1. the reaction IrO(hfac)* → IrO* + hfac* on Ir(111), hfac: hexafluoroacetylacetonate: r²SCAN+rVV10//rev-vdW-DF2 (remark: the same calculation in rev-vdW-DF2 missed its lab check) energy barrier for the surface reaction from the adsorbed initial state 0.67 eV
2. surface reaction BH(ads) → B(ads) + H(ads) on Ru(0001): rev-vdW-DF2 (remark: this method missed its lab check) energy barrier for the surface reaction from the adsorbed initial state 0.29 eV
3. reaction Mo((CH3)3CN)* → Mo(CH3C(CH2)(CH3)N)* + H* on Mo(110): rev-vdW-DF2 (remark: this method missed its lab check; a bond is so stretched that an adsorbate may be little more than its pieces; a ligand is bound by another atom than usual; the barrier may be too low, as DFT didn't follow the whole path) energy barrier for the surface reaction from the adsorbed initial state 0.76 eV
4. reaction Rh(CH3C(O)CHC(CH2)O)(CO)2* → Rh(CO)2* + CH3C(O)CHC(CH2)O* on Si-terminated MnP-type RhSi(011) (axes b < a < c): RPBE//rev-vdW-DF2 (remark: only an estimate, as no saddle converged) energy barrier for the surface reaction from the adsorbed initial state 0.05 eV
5. CH3Cl_ads → CH3_ads + Cl_ads on silicon-terminated NbSi2(10-12): optB88-vdW//rev-vdW-DF2 (remark: the same calculation in rev-vdW-DF2 missed its lab check) energy barrier for the surface reaction from the adsorbed initial state 0.63 eV, transition-state energy relative to the gas-phase reactant 0.20 eV
6. elementary step CH3OH* → CH3* + OH* on NiAl(110) with mixed Al/Ni termination: r²SCAN+rVV10//rev-vdW-DF2 (remark: the same calculation in rev-vdW-DF2 missed its lab check; a structure isn't fully relaxed) energy barrier for the surface reaction from the adsorbed initial state 1.24 eV, transition-state energy relative to the gas-phase reactant 0.43 eV
7. the reaction cyclo[CH2CH2CH2CHCH2CH2CHCH]* → cod* + H* on Al/Ir-terminated IrAl(110), cod: 1,5-cyclooctadiene: optB88-vdW//rev-vdW-DF2 (remark: the same calculation in rev-vdW-DF2 missed its lab check; the barrier may be too low, as DFT didn't follow the whole path) energy barrier for the surface reaction from the adsorbed initial state 0.78 eV
8. splitting of Si2H6* into 2 SiH3* on the PtSi(011) slab terminated by Si atoms (axes ordered b < a < c): optB88-vdW//rev-vdW-DF2 (remark: the same calculation in rev-vdW-DF2 missed its lab check) energy barrier for the surface reaction from the adsorbed initial state 0.64 eV, transition-state energy relative to the gas-phase reactant 0.20 eV